Relaxed structures from a DFT study of these cases:
- Au on Si's site with added H near the interface of HfO2/SiO2 on Si0.75Ge0.25(001) strained to Si
- Au on Si's site near the interface of HfO2/SiO2 on Si0.75Ge0.25(001) strained to Si

They can include metastable forms and reference structures, such as a clean host or a free molecule. Learned potentials proposed many of the starting structures, and made any amorphous part.

A periodic cell (AuGe22H4Hf33O130Si99, charge +2, net moment 1 μB), relaxed in r2SCAN:
289
Lattice="10.8885 0 0 0 10.8885 0 1.0626 -0.3853 38.1647" pbc="T T T"
O 2.85 2.778 0.116
Si 4.055 3.877 0.188
O 8.324 8.143 0.168
Si 9.485 9.282 0.166
Si 4.089 9.402 0.241
Si 1.597 1.763 0.299
Si 2.011 7.062 0.252
Si 7.514 1.811 0.441
Si 9.16 3.583 0.444
Si 7.218 6.982 0.373
Ge 2.843 0.065 1.535
Si 0.262 8.151 1.478
Si 8.526 0.069 1.617
Si 5.695 2.79 1.582
Si 3.079 5.519 1.625
Ge 5.6 8.195 1.625
Ge 8.322 5.385 1.73
Ge 0.068 2.77 1.766
Si 4.316 1.394 2.901
Si 9.827 6.8 2.922
Si 1.529 9.53 2.948
Ge 7.036 9.629 2.938
Ge 1.571 4.224 2.966
Si 6.921 4.092 3.116
Si 4.342 6.817 3.09
Si 9.769 1.302 3.161
Ge 2.948 2.747 4.348
Ge 8.422 8.17 4.336
Si 5.63 0.06 4.362
Si 8.349 2.719 4.418
Si 0.206 5.515 4.425
Si 2.917 8.209 4.356
Si 0.268 -0.039 4.452
Si 5.657 5.478 4.495
Si 6.997 1.368 5.75
Si 1.574 6.861 5.74
Si 4.293 9.566 5.732
Si 1.598 1.374 5.774
Si 4.267 4.119 5.772
Si 9.737 4.101 5.753
Si 7.054 6.833 5.788
Si 9.762 9.523 5.761
Si 2.969 0.043 7.144
Ge 8.383 -0.002 7.148
Si 0.215 2.738 7.126
Ge 5.623 2.724 7.135
Si 5.669 8.209 7.117
Ge 2.905 5.49 7.165
Si 8.426 5.486 7.15
Ge 11.08 8.153 7.181
Si 9.781 1.369 8.518
Si 1.52 4.108 8.527
Ge 7.016 4.134 8.505
Si 4.32 6.87 8.502
Si 7.029 9.503 8.535
Ge 1.583 9.578 8.543
Si 4.293 1.369 8.552
Si 9.73 6.8 8.6
Si 5.687 -0.004 9.877
Ge 8.373 2.705 9.924
Si 2.936 2.791 9.856
Si 5.65 5.519 9.884
Si 11.083 0.021 9.955
Si 11.085 5.436 9.965
Ge 2.977 8.19 9.976
Si 8.366 8.171 9.964
Si 1.621 1.407 11.188
Si 4.344 4.126 11.202
Si 6.982 1.328 11.289
Si 9.69 4.094 11.309
Si 1.577 6.794 11.322
Si 6.99 6.803 11.309
Si 4.4 9.576 11.305
Si 9.701 9.555 11.356
Ge 3.095 0.179 12.597
Ge 11.067 2.651 12.574
Ge 8.26 5.382 12.749
Si 3.029 5.48 12.702
Si 11.109 8.172 12.73
Si 8.292 0.011 12.833
Au 5.629 2.742 12.758
Ge 5.693 8.179 12.766
Ge 1.588 4.061 13.895
Si 1.693 9.618 13.883
Si 9.764 1.318 14.085
Si 9.73 6.797 14.095
Si 4.238 6.898 14.185
Si 4.42 1.335 14.33
Si 6.927 4.032 14.344
Ge 7.028 9.503 14.371
Si 0.56 0.174 15.32
Si 2.655 2.531 15.312
Si 10.949 5.196 15.271
Si 8.737 2.94 15.426
Si 3.242 8.736 15.401
Si 5.797 5.769 15.541
Si 5.078 10.338 15.559
O 1.581 1.377 15.743
Si 8.259 7.813 15.655
O 9.87 4.067 15.831
O 7.057 6.739 15.896
H 0.83 5.834 16.357
O 3.014 3.374 16.632
O 8.226 2.141 16.743
O 11.195 10.22 16.696
O 2.437 8.594 16.838
O 5.053 5.473 16.945
H 5.382 10.637 16.985
O 8.902 8.075 17.13
Si 1.261 9.347 17.713
O 6.464 3.574 17.961
O 10.024 5.909 18.148
Si 7.834 2.73 18.216
Si 2.569 3.394 18.197
O 1.046 3.983 18.287
Si 5.303 4.652 18.323
Si 9.768 7.49 18.397
O 11.195 8.252 18.408
O 2.67 1.892 18.747
O 9.195 3.494 18.691
O 1.974 10.265 18.823
O 3.826 4.207 18.85
Si 10.479 4.508 18.86
O 7.361 1.554 19.182
O 5.977 5.551 19.473
Si 2.062 0.747 19.706
O 8.968 7.724 19.802
O 11.445 1.255 20.048
O 6.641 10.076 20.145
Si 7.504 0.547 20.436
O 10.705 4.786 20.414
O 9.109 0.275 20.55
O 2.926 0.554 21.042
Si 6.386 5.183 21.005
Si 10.366 1.028 21.211
O 7.823 4.513 21.26
Si 9.178 7.99 21.402
Hf 5.981 8.808 21.495
O 5.273 4.15 21.605
O 6.381 6.665 21.68
O 10.365 8.947 21.712
O 7.081 1.191 21.84
O 3.239 5.745 21.821
O 10.019 2.417 22.046
Hf 9.699 4.458 22.029
O 4.131 8.22 22.025
O 7.847 8.585 22.227
O 2.845 3.125 22.325
O 9.302 6.583 22.253
O 1.535 7.686 22.303
Si 3.874 4.355 22.358
O 10.999 0.267 22.494
Si 2.999 7.175 22.525
O 5.358 10.284 22.749
Hf 3.147 1.022 22.965
O 11.284 4.812 23.314
Hf 0.676 9.221 23.277
O 2.562 9.944 23.448
Hf 7.57 6.646 23.514
Hf 6.566 0.838 23.724
O 4.895 1.958 23.759
O 1.573 1.798 23.886
O 3.823 4.593 24.013
O 6.459 5.01 23.976
Hf 10.419 1.525 24.121
O 8.85 4.862 24.115
O 8.396 1.983 24.171
O 3.333 7.202 24.201
O 5.862 7.619 24.199
Hf 1.832 3.815 24.337
Hf 4.415 9.188 24.296
O 11.452 7.817 24.814
Hf 10.421 6.025 24.903
O 10.62 10.588 24.892
O 8.725 7.453 24.958
Hf 5.024 5.918 25.14
O 6.202 10.134 25.062
O 3.7 0.328 25.211
Hf 7.489 3.602 25.173
O 10.986 3.063 25.415
O 1.368 5.468 25.635
O 6.572 1.661 25.721
Hf 4.531 2.195 25.89
O 2.702 2.997 26.059
O 5.574 4.005 26.084
Hf 2.141 7.307 26.167
O 3.7 8.763 26.194
O 6.689 6.259 26.476
O 3.748 6.016 26.666
O 8.585 9.76 26.688
O 9.775 5.98 26.774
Hf 6.8 -0.263 26.928
Hf 8.282 7.578 26.949
Hf 10.504 10.409 26.944
O 1.437 0.765 27.007
O 1.261 9.107 27.024
O 7.982 3.745 27.066
Hf 3.001 10.465 27.06
O 9.908 1.443 27.186
Hf 0.92 2.704 27.31
O 4.674 0.873 27.513
O 6.485 8.789 27.716
Hf 6.492 4.903 28.045
O 1.924 6.887 28.228
O 9.956 7.929 28.184
O 7.252 1.113 28.358
O 10.374 3.897 28.364
Hf 8.859 2.481 28.529
O 2.225 3.774 28.477
O 4.887 3.643 28.599
Hf 3.358 5.458 28.641
O 8.005 6.156 28.708
Hf 9.937 5.839 28.904
O 5.205 6.366 29.006
O 2.75 9.702 29.017
O 10.602 10.32 29.03
Hf 0.818 8.498 29.127
Hf 5.581 1.864 29.351
O 0.909 1.85 29.508
Hf 5.755 8.302 29.542
O 7.278 3.453 29.558
O 5.389 10.451 29.805
O 3.717 1.485 30.061
Hf 2.344 2.948 30.349
O 11.05 6.924 30.277
O 9.257 1.866 30.433
O 2.892 5.098 30.536
O 7.372 8.183 30.524
Hf 10.882 0.475 30.734
Hf 3.589 10.338 30.664
O 9.516 4.649 30.896
O 4.386 8.443 31.045
O 0.911 9.347 31.039
O 5.84 2.479 31.392
Hf 7.912 3.223 31.537
O 1.933 0.841 31.762
O 1.041 3.674 31.805
Si 10.562 4.488 32.104
Si 7.694 8.393 32.09
O 3.487 3.364 32.227
O 7.062 4.91 32.228
Hf 11.145 7.848 32.27
O 9.867 0.074 32.433
O 2.374 7.196 32.416
O 9.153 7.836 32.379
O 7.438 9.942 32.461
Hf 2.495 5.169 32.593
Si 4.817 2.583 32.657
O 7.794 1.699 32.805
O 11.214 5.796 32.78
O 6.482 7.578 32.91
O 3.207 9.822 32.859
Si 8.392 0.231 33.063
Si 2.739 0.458 33.14
O 4.249 1.111 33.068
O 4.707 5.925 33.095
Hf 4.042 7.936 33.094
O 9.748 3.567 33.212
Si 6.356 5.924 33.229
O 5.43 3.31 33.992
O 11.204 8.698 34.08
O 1.917 0.765 34.466
O 2.413 5.165 34.572
O 8.249 0.039 34.695
O 7.17 5.826 34.653
Si 9.966 3.418 34.857
O 3.406 7.59 34.975
O 11.491 2.874 35.223
O 8.786 2.489 35.434
O 9.627 4.893 35.423
O 9.255 7.454 35.41
O 3.477 2.535 35.505
Si 5.103 2.786 35.503
Si 10.759 8.115 35.495
Si 1.943 1.957 35.562
Si 8.48 6.043 35.585
Si 2.428 6.425 35.569
Si 7.793 1.222 35.683
O 6.181 1.559 35.676
O 11.818 6.964 35.913
O 5.437 3.789 36.764
O 10.803 9.206 36.751
O 1.845 1.273 37.044
O 2.852 5.846 37.051
O 7.871 5.972 37.105
O 8.108 0.745 37.2
H 5.804 9.592 37.205
H 10.761 3.673 37.324
O 4.039 7.913 37.967

A periodic cell (AuGe22H4Hf33O130Si99, charge +3), relaxed in r2SCAN:
289
Lattice="10.8885 0 0 0 10.8885 0 1.0626 -0.3853 38.1647" pbc="T T T"
O 2.853 2.784 0.14
Si 4.057 3.885 0.171
Si 2.014 7.064 0.232
O 8.334 8.146 0.194
Si 9.489 9.289 0.15
Si 4.096 9.41 0.222
Si 1.597 1.772 0.286
Si 7.519 1.818 0.418
Si 9.169 3.591 0.421
Si 7.225 6.984 0.359
Ge 2.851 0.069 1.539
Si 0.271 8.16 1.477
Si 8.528 0.079 1.615
Si 5.704 2.801 1.579
Si 3.081 5.525 1.626
Ge 5.605 8.205 1.627
Ge 8.334 5.383 1.732
Ge 0.064 2.78 1.771
Si 4.325 1.402 2.89
Si 9.835 6.806 2.909
Si 1.534 9.536 2.948
Ge 7.042 9.636 2.93
Ge 1.576 4.229 2.956
Si 6.928 4.098 3.116
Si 4.345 6.824 3.086
Si 9.77 1.308 3.162
Ge 8.429 8.176 4.342
Si 5.634 0.067 4.367
Si 8.35 2.725 4.424
Ge 2.956 2.754 4.354
Si 0.207 5.516 4.431
Si 2.921 8.215 4.36
Si 0.273 -0.032 4.454
Si 5.663 5.487 4.495
Si 1.58 6.862 5.74
Si 4.298 9.57 5.733
Si 1.603 1.379 5.775
Si 7.003 1.371 5.753
Si 4.277 4.126 5.772
Si 9.739 4.105 5.755
Si 7.059 6.839 5.79
Si 9.77 9.529 5.763
Si 2.972 0.046 7.148
Si 0.221 2.744 7.13
Ge 5.628 2.729 7.141
Si 5.675 8.217 7.124
Ge 8.389 0.002 7.155
Ge 2.912 5.493 7.172
Si 8.43 5.492 7.156
Ge 11.086 8.156 7.186
Si 9.791 1.372 8.521
Si 1.525 4.112 8.53
Ge 7.024 4.137 8.508
Si 4.33 6.871 8.508
Si 7.033 9.511 8.544
Ge 1.591 9.579 8.548
Si 4.295 1.372 8.554
Si 9.735 6.804 8.604
Si 5.688 0.007 9.887
Ge 8.389 2.714 9.924
Si 2.935 2.789 9.857
Si 5.659 5.519 9.89
Si 11.089 0.021 9.961
Si 11.092 5.442 9.97
Ge 2.985 8.193 9.983
Si 8.371 8.175 9.971
Si 1.626 1.406 11.193
Si 4.344 4.121 11.204
Si 7 1.341 11.295
Si 9.7 4.1 11.313
Si 1.586 6.795 11.33
Si 6.999 6.804 11.315
Si 4.408 9.578 11.31
Si 9.704 9.558 11.365
Ge 3.102 0.182 12.61
Ge 11.072 2.65 12.585
Si 3.034 5.476 12.717
Si 11.116 8.174 12.739
Si 8.293 0.011 12.848
Au 5.618 2.732 12.769
Ge 8.27 5.382 12.761
Ge 5.698 8.178 12.778
Ge 1.585 4.063 13.905
Si 1.699 9.619 13.893
Si 9.771 1.314 14.092
Si 9.737 6.8 14.104
Si 4.24 6.899 14.192
Si 6.937 4.022 14.346
Si 4.412 1.335 14.358
Ge 7.028 9.502 14.384
Si 0.559 0.168 15.335
Si 2.643 2.535 15.332
Si 10.951 5.199 15.289
Si 8.745 2.93 15.441
Si 3.242 8.734 15.418
Si 5.793 5.761 15.55
Si 5.079 10.337 15.581
Si 8.263 7.807 15.668
O 1.573 1.378 15.751
O 9.868 4.067 15.83
O 7.069 6.718 15.877
H 0.837 5.835 16.371
O 3.004 3.385 16.64
O 8.222 2.134 16.747
O 11.192 10.206 16.698
O 2.429 8.582 16.842
O 5.05 5.474 16.948
H 5.391 10.633 17.006
O 8.897 8.072 17.137
Si 1.257 9.339 17.728
O 6.46 3.574 17.945
O 10.019 5.905 18.139
Si 7.826 2.727 18.224
Si 2.562 3.396 18.212
O 1.039 3.983 18.289
Si 5.303 4.649 18.331
Si 9.762 7.482 18.411
O 11.189 8.246 18.414
O 2.666 1.888 18.74
O 9.19 3.492 18.685
O 1.978 10.265 18.819
O 3.824 4.207 18.854
Si 10.472 4.508 18.868
O 7.343 1.553 19.182
O 5.982 5.549 19.471
Si 2.063 0.746 19.71
O 8.957 7.714 19.805
O 11.444 1.251 20.043
O 6.638 10.07 20.14
Si 7.5 0.54 20.435
O 10.698 4.793 20.416
O 9.107 0.278 20.531
O 2.93 0.551 21.04
Si 6.387 5.183 21.008
Si 10.361 1.026 21.206
O 7.822 4.508 21.252
Si 9.174 7.989 21.407
Hf 5.977 8.809 21.5
O 5.271 4.149 21.599
O 6.383 6.665 21.677
O 10.365 8.945 21.699
O 7.084 1.182 21.841
O 3.236 5.742 21.816
O 10.015 2.417 22.037
Hf 9.693 4.456 22.036
O 4.128 8.216 22.015
O 7.846 8.588 22.23
O 2.845 3.121 22.32
O 9.298 6.582 22.256
O 1.531 7.684 22.297
Si 3.872 4.353 22.355
O 10.989 0.264 22.489
Si 2.996 7.173 22.52
O 5.349 10.287 22.748
Hf 3.147 1.02 22.967
O 11.282 4.811 23.311
Hf 0.673 9.218 23.271
O 2.557 9.942 23.444
Hf 7.566 6.649 23.518
Hf 6.564 0.836 23.726
O 4.895 1.959 23.759
O 1.569 1.796 23.88
O 3.82 4.591 24.009
O 6.457 5.01 23.972
Hf 10.415 1.522 24.117
O 8.847 4.86 24.112
O 8.393 1.983 24.167
O 3.329 7.201 24.196
O 5.857 7.62 24.194
Hf 1.83 3.813 24.333
Hf 4.409 9.187 24.295
O 11.45 7.815 24.809
Hf 10.419 6.024 24.901
O 10.617 10.586 24.887
O 8.725 7.454 24.957
Hf 5.02 5.917 25.135
O 6.198 10.132 25.06
O 3.695 0.328 25.206
Hf 7.485 3.601 25.17
O 10.983 3.062 25.41
O 1.366 5.466 25.632
O 6.569 1.658 25.721
Hf 4.528 2.197 25.888
O 2.698 2.996 26.055
O 5.571 4.005 26.081
Hf 2.137 7.306 26.162
O 3.696 8.761 26.191
O 6.686 6.257 26.47
O 3.744 6.015 26.663
O 8.582 9.758 26.685
O 9.772 5.976 26.771
Hf 6.797 -0.267 26.925
Hf 8.278 7.577 26.946
Hf 10.5 10.409 26.938
O 1.432 0.765 27.005
O 1.256 9.105 27.02
O 7.978 3.742 27.064
Hf 2.996 10.465 27.054
O 9.904 1.442 27.181
Hf 0.914 2.703 27.302
O 4.668 0.872 27.511
O 6.484 8.783 27.713
Hf 6.488 4.902 28.039
O 1.916 6.883 28.224
O 9.953 7.926 28.181
O 7.248 1.109 28.356
O 10.369 3.893 28.363
Hf 8.854 2.478 28.523
O 2.22 3.771 28.475
O 4.882 3.639 28.594
Hf 3.352 5.456 28.634
O 8 6.152 28.705
Hf 9.932 5.836 28.897
O 5.2 6.362 29.003
O 2.745 9.697 29.011
O 10.597 10.318 29.027
Hf 0.814 8.497 29.119
Hf 5.576 1.862 29.342
O 0.904 1.846 29.509
Hf 5.754 8.297 29.536
O 7.271 3.449 29.555
O 5.382 10.441 29.798
O 3.715 1.48 30.065
Hf 2.341 2.944 30.343
O 11.043 6.924 30.278
O 9.249 1.862 30.433
O 2.888 5.098 30.534
O 7.371 8.181 30.522
Hf 10.877 0.473 30.728
Hf 3.582 10.331 30.655
O 9.51 4.644 30.896
O 4.383 8.436 31.043
O 0.913 9.346 31.034
O 5.84 2.47 31.39
Hf 7.907 3.217 31.528
O 1.93 0.839 31.764
O 1.039 3.673 31.802
Si 10.559 4.486 32.099
Si 7.691 8.394 32.087
O 3.484 3.362 32.225
O 7.061 4.905 32.229
Hf 11.14 7.844 32.254
O 9.865 0.071 32.433
O 2.369 7.195 32.417
O 9.149 7.839 32.387
O 7.431 9.943 32.459
Si 4.814 2.58 32.649
Hf 2.49 5.167 32.58
O 7.794 1.702 32.817
O 11.209 5.794 32.779
O 6.479 7.576 32.908
O 3.211 9.822 32.86
Si 8.389 0.23 33.056
Si 2.739 0.456 33.136
O 4.245 1.116 33.084
O 4.705 5.922 33.096
Hf 4.042 7.934 33.08
O 9.75 3.564 33.214
Si 6.353 5.923 33.221
O 5.428 3.312 33.986
O 11.213 8.692 34.075
O 1.92 0.761 34.47
O 2.405 5.16 34.569
O 8.249 0.034 34.694
O 7.169 5.826 34.651
Si 9.966 3.417 34.85
O 3.41 7.59 34.977
O 11.491 2.875 35.23
O 8.794 2.487 35.447
O 9.627 4.888 35.43
O 9.259 7.453 35.42
O 3.478 2.535 35.521
Si 5.103 2.786 35.488
Si 10.765 8.111 35.483
Si 1.943 1.96 35.551
Si 8.482 6.041 35.571
Si 2.429 6.426 35.553
Si 7.793 1.222 35.669
O 6.183 1.565 35.682
O 11.825 6.971 35.93
O 10.8 9.21 36.744
O 5.435 3.793 36.757
O 1.841 1.282 37.045
O 2.857 5.842 37.044
O 7.874 5.974 37.102
O 8.101 0.741 37.196
H 5.807 9.601 37.186
H 10.792 3.698 37.318
O 4.047 7.916 37.971

A periodic cell (AuGe22H4Hf33O130Si99, charge -3, net moment 2 μB), relaxed in r2SCAN:
289
Lattice="10.8885 0 0 0 10.8885 0 1.0626 -0.3853 38.1647" pbc="T T T"
O 2.841 2.775 0.054
O 8.311 8.142 0.102
Si 4.043 3.877 0.217
Si 9.472 9.283 0.195
Si 1.595 1.759 0.331
Si 1.997 7.073 0.295
Si 4.072 9.399 0.288
Si 7.201 6.994 0.403
Si 7.499 1.81 0.485
Si 9.142 3.578 0.488
Ge 2.828 0.067 1.546
Si 0.241 8.152 1.494
Si 8.51 0.059 1.633
Si 5.673 2.787 1.592
Si 3.065 5.516 1.635
Ge 5.59 8.192 1.639
Ge 8.301 5.4 1.731
Ge 0.069 2.764 1.769
Si 4.3 1.393 2.934
Ge 1.562 4.219 3.006
Si 9.81 6.801 2.961
Si 1.518 9.528 2.972
Ge 7.024 9.623 2.98
Si 6.911 4.092 3.126
Si 4.334 6.809 3.112
Si 9.765 1.297 3.175
Si 5.617 0.062 4.373
Ge 2.94 2.743 4.365
Si 8.34 2.717 4.425
Si 0.203 5.519 4.437
Si 2.91 8.204 4.372
Ge 8.408 8.166 4.357
Si 0.256 -0.041 4.474
Si 5.647 5.467 4.512
Si 1.59 1.372 5.802
Si 6.982 1.375 5.77
Si 4.261 4.11 5.804
Si 9.729 4.102 5.771
Si 7.04 6.824 5.815
Si 1.568 6.859 5.769
Si 9.744 9.525 5.792
Si 4.285 9.567 5.755
Si 0.204 2.738 7.147
Si 5.656 8.204 7.132
Si 2.966 0.048 7.169
Ge 8.363 0.008 7.164
Ge 5.618 2.723 7.167
Ge 2.902 5.486 7.184
Si 8.409 5.474 7.172
Ge 11.073 8.153 7.194
Si 9.754 1.386 8.545
Si 4.326 6.855 8.532
Si 4.288 1.365 8.598
Si 1.527 4.092 8.555
Ge 7.012 4.13 8.56
Si 9.722 6.794 8.617
Si 7.002 9.511 8.557
Ge 1.576 9.576 8.567
Si 5.696 0.004 9.924
Si 11.059 0.022 9.947
Si 2.963 2.816 9.907
Si 5.622 5.499 9.925
Ge 8.337 2.674 9.979
Si 11.082 5.431 9.975
Ge 2.966 8.174 9.983
Si 8.359 8.181 9.966
Si 1.603 1.397 11.175
Si 4.394 4.087 11.307
Si 9.681 4.1 11.32
Si 6.994 6.81 11.313
Si 4.372 9.57 11.318
Si 6.91 1.36 11.385
Si 1.557 6.794 11.355
Si 9.696 9.554 11.379
Ge 2.997 0.114 12.594
Ge 11.071 2.653 12.566
Si 3.032 5.484 12.661
Si 11.095 8.18 12.735
Si 8.293 0.02 12.787
Ge 8.329 5.463 12.756
Ge 5.686 8.178 12.766
Au 5.664 2.769 12.861
Ge 1.636 4.037 13.886
Si 1.652 9.582 13.902
Si 9.748 1.326 14.079
Si 9.762 6.826 14.106
Si 4.358 1.27 14.166
Si 4.254 6.846 14.187
Si 7.021 4.135 14.252
Ge 7.037 9.54 14.358
Si 11.001 5.198 15.24
Si 0.531 0.165 15.323
Si 2.667 2.419 15.254
Si 8.763 3.031 15.356
Si 3.25 8.688 15.366
Si 5.915 5.788 15.491
Si 5.017 10.326 15.464
Si 8.275 7.863 15.638
O 1.485 1.409 15.799
O 9.961 4.063 15.882
O 7.006 6.906 16
H 0.89 5.837 16.328
O 3.077 3.264 16.596
O 8.242 2.203 16.688
O 11.202 10.224 16.744
O 5.141 5.423 16.9
O 2.464 8.587 16.855
H 5.287 10.657 16.898
O 8.96 8.09 17.135
Si 1.294 9.341 17.704
Si 2.623 3.345 18.134
O 6.5 3.543 18.08
Si 7.884 2.706 18.169
O 10.074 5.891 18.163
O 1.097 3.938 18.28
Si 5.331 4.641 18.28
Si 9.819 7.48 18.364
O 11.241 8.245 18.45
O 9.238 3.456 18.718
O 2.734 1.878 18.787
O 3.849 4.2 18.808
Si 10.529 4.469 18.814
O 2 10.241 18.864
O 7.453 1.478 19.115
O 5.957 5.554 19.477
Si 2.119 0.728 19.72
O 9.005 7.671 19.795
O 0.617 1.257 20.085
O 6.706 10.011 20.101
Si 7.579 0.483 20.363
O 10.746 4.738 20.393
O 9.181 0.202 20.499
Si 6.394 5.148 20.979
O 2.957 0.549 21.085
Si 10.395 0.993 21.193
O 7.839 4.509 21.28
Si 9.218 7.938 21.378
Hf 6.022 8.751 21.434
O 5.294 4.115 21.614
O 6.381 6.62 21.691
O 10.397 8.897 21.711
O 7.177 1.114 21.786
O 3.275 5.709 21.866
O 10.013 2.375 22.034
Hf 9.748 4.425 21.99
O 4.161 8.19 22.058
O 7.875 8.525 22.198
O 2.842 3.116 22.331
O 9.349 6.545 22.265
O 1.559 7.648 22.312
Si 3.904 4.311 22.382
O 10.964 0.222 22.504
Si 3.022 7.144 22.539
O 5.462 10.196 22.707
Hf 3.162 1.062 23.016
O 11.295 4.753 23.328
Hf 0.699 9.203 23.266
O 2.577 9.916 23.44
Hf 7.59 6.597 23.489
O 5.032 1.931 23.606
Hf 6.634 0.791 23.662
O 1.503 1.773 23.872
O 6.462 4.984 24
Hf 10.399 1.503 24.107
O 3.881 4.52 24.054
O 8.851 4.843 24.13
O 8.396 1.981 24.154
O 3.348 7.164 24.214
O 5.883 7.582 24.205
Hf 4.439 9.161 24.239
Hf 1.866 3.728 24.381
O 11.455 7.801 24.804
Hf 10.444 5.993 24.882
O 8.72 7.442 24.943
O 10.601 10.567 24.901
O 6.176 10.119 25.049
O 3.699 0.351 25.134
Hf 7.48 3.577 25.169
Hf 5.036 5.917 25.154
O 10.957 3.038 25.444
O 1.376 5.466 25.642
O 6.552 1.655 25.675
Hf 4.466 2.262 25.677
O 5.582 4.027 26.14
O 2.644 3.008 26.178
Hf 2.141 7.315 26.16
O 3.686 8.787 26.155
O 6.675 6.296 26.496
O 3.754 6.035 26.684
O 8.542 9.783 26.679
O 9.779 5.998 26.765
Hf 6.734 -0.212 26.893
Hf 8.27 7.605 26.918
Hf 10.475 10.39 26.939
O 1.404 0.758 27.006
O 1.25 9.11 27.013
Hf 3.013 10.515 27
O 7.975 3.76 27.063
O 9.877 1.425 27.215
Hf 0.896 2.703 27.331
O 4.661 0.89 27.463
O 6.445 8.832 27.71
Hf 6.474 4.921 28.04
O 9.953 7.974 28.148
O 1.919 6.908 28.23
O 7.215 1.14 28.353
O 10.338 3.909 28.374
Hf 8.828 2.492 28.517
O 2.15 3.842 28.527
O 4.839 3.725 28.663
Hf 3.359 5.475 28.656
O 8.004 6.177 28.701
Hf 9.93 5.862 28.874
O 5.203 6.41 29.014
O 2.751 9.727 28.98
O 10.593 10.331 29.043
Hf 0.824 8.519 29.109
Hf 5.525 1.891 29.3
O 0.899 1.867 29.516
O 7.251 3.476 29.547
Hf 5.73 8.347 29.527
O 5.356 10.495 29.813
O 3.675 1.51 30.037
O 11.028 6.957 30.259
O 9.241 1.883 30.424
Hf 2.327 2.986 30.358
O 7.352 8.229 30.507
O 2.895 5.142 30.561
Hf 3.546 10.36 30.648
Hf 10.868 0.496 30.728
O 9.495 4.664 30.903
O 4.358 8.475 31.037
O 0.94 9.367 31.032
O 5.811 2.499 31.374
Hf 7.884 3.24 31.519
O 1.917 0.861 31.764
O 1.022 3.7 31.809
Si 10.538 4.508 32.113
Si 7.682 8.417 32.073
O 3.469 3.382 32.233
O 7.041 4.928 32.218
O 9.145 7.865 32.342
Hf 11.141 7.878 32.27
O 9.848 0.088 32.424
O 2.357 7.218 32.42
O 7.424 9.96 32.463
Hf 2.477 5.188 32.609
Si 4.806 2.601 32.657
O 7.777 1.713 32.776
O 11.197 5.823 32.771
O 6.478 7.595 32.893
O 3.187 9.841 32.861
O 4.237 1.122 33.046
Si 8.376 0.253 33.065
Si 2.726 0.478 33.142
O 4.701 5.951 33.094
Hf 4.025 7.957 33.097
O 9.738 3.587 33.222
Si 6.35 5.943 33.231
O 5.42 3.32 33.99
O 11.17 8.725 34.072
O 1.902 0.782 34.463
O 2.419 5.196 34.575
O 7.168 5.845 34.642
O 8.237 0.069 34.69
Si 9.958 3.437 34.877
O 3.395 7.613 34.964
O 11.487 2.887 35.209
O 8.766 2.507 35.412
O 9.615 4.917 35.419
O 9.238 7.471 35.378
O 3.466 2.548 35.468
Si 5.093 2.803 35.52
Si 10.737 8.143 35.505
Si 1.937 1.963 35.584
Si 8.466 6.065 35.609
Si 2.422 6.45 35.592
Si 7.784 1.239 35.708
O 6.172 1.567 35.656
O 11.799 6.977 35.862
O 5.429 3.8 36.765
O 10.799 9.215 36.754
O 1.847 1.271 37.043
O 2.829 5.877 37.059
O 7.848 5.995 37.106
O 8.113 0.765 37.204
H 5.788 9.584 37.242
H 10.701 3.621 37.331
O 4.026 7.914 37.961
